DFT results

(110) B₂CS surface in I-42d, 7.3 Å film
functional: r²SCAN
ionization potential: 5.18 eV

Al6AsSb5 in C2, (100) surface, 12.9 Å film
functional: HSE12
ionization potential: 5.48 eV

ZrTeHI, Se substituting for Te in a sheet, 1 in 9
functional: HSE06
remark: doubtful
ionization potential: 4.74 eV

(001) ScSe₂ surface in C2/m, 5.2 Å film
functional: r²SCAN
ionization potential: 5.57 eV

Mg2ZnO3 in Cmmm, (010) surface, 6.4 Å film
functional: PBEsol
ionization potential: 4.47 eV

SnGeTe2 in Fdd2, (100) surface, 15.1 Å film
functional: HISS+SOC
ionization potential: 4.78 eV

(100) mercury(II) sulfide surface in Pmn2₁, 15.3 Å film
functional: HSEsol
ionization potential: 6.06 eV
measured: HgS (phase not stated): ionisation energy = 5.9 eV (photoelectric threshold)

SnSiGe2 in Imm2, (010) surface, 13.6 Å film, hydrogen-capped
functional: HSE06
ionization potential: 4.41 eV

(100) SrCrMn₂F₈ surface in Cmmm, 10.5 Å film
functional: MS0
remark: not the ground state
ionization potential: 3.76 eV

scandium thiophosphate, Pb_Sc in a sheet, 1 in 6
functional: LDA
ionization potential: 6.36 eV

Cs2Al2P2S in C2/m, (010) surface, 9.9 Å film
functional: PBEsol
ionization potential: 3.81 eV

(001) ordered Si₀.₅Sn₀.₅ surface in Fmmm, 5.5 Å film, hydrogen-capped
functional: r²SCAN
ionization potential: 5.02 eV

Bi4Sb2S2Te7 in P1, sheet, 1 layer
functional: HSE06+D3(BJ)
remark: doubtful
ionization potential: 5.81 eV

(010) double perovskite MgLa₂RhO₆ surface, 11.2 Å film
functional: r²SCAN
ionization potential: 5.14 eV

InRhBr6 in C2, sheet, 1 layer
functional: optB86b-vdW
ionization potential: 6.64 eV

(11-20) LaPtSbO₆ surface in P312, 10.5 Å film
functional: r2SCAN+rVV10
ionization potential: 6.15 eV

(001) CsBeF₃ surface in P2₁2₁2₁, 19.4 Å film
functional: LDA
ionization potential: 7.48 eV

(010) ordered In₀.₂Al₀.₈P₀.₄As₀.₆ surface in Cm, 4.0 Å film
functional: r2SCAN+D3(BJ)
ionization potential: 5.93 eV

(100) ZnSb₂ surface in P2₁/c, 9.8 Å film
functional: vdW-DF2
ionization potential: 4.37 eV

(101) CaBi₂F₈ surface in I4/mmm, 10.0 Å film
functional: PBEsol+D3(BJ)
ionization potential: 7.74 eV

(110) strontium metavanadate surface in C2/m, 6.7 Å film
functional: SCAN+rVV10
remark: doubtful: the cells may differ in a second way, such as a distortion that only some of them made, so their differences needn't come from the stated change
ionization potential: 7.04 eV

MgHfAs2 in R3m, (11-20) surface, 3.8 Å film
functional: BEEF-vdW
ionization potential: 5.21 eV

(010) BaPbHgO₂Br₂ surface in Cm, 6.2 Å film
functional: PBEsol
ionization potential: 5.37 eV

(110) NaLi₂Sb surface in Fm-3m, 16.7 Å film
functional: r2SCAN+rVV10
ionization potential: 3.92 eV

Sr3SiO in Pnma, (001) surface, 14.1 Å film
functional: mBEEF
ionization potential: 1.92 eV

(001) InSnI₃ surface in C2/m, 11.6 Å film
functional: r²SCAN
ionization potential: 5.50 eV

(10-10) Ca₆Sn₂O surface in P-3m1, 11.9 Å film
functional: PBEsol
ionization potential: 3.57 eV

(11-20) BeZn₄S₃Te₂ surface in R3m, 7.9 Å film
functional: r²SCAN
ionization potential: 5.61 eV

BiSbTe₂Se, 2D sheet
functional: r2SCAN+D3(BJ)
ionization potential: 5.50 eV

RbIF, (101) slab, about 8 Å thick (on the ordered crystal's own axes), with Na for the outermost Rb
functional: optB88-vdW
ionization potential: 5.06 eV

(100) Zn₂GaNO₂ surface in Cmc2₁, 14.4 Å film
functional: r²SCAN
ionization potential: 5.75 eV

(100) AgCuIn₂Se₄ surface in I-42m, 14.8 Å film
functional: HSE06
ionization potential: 6.19 eV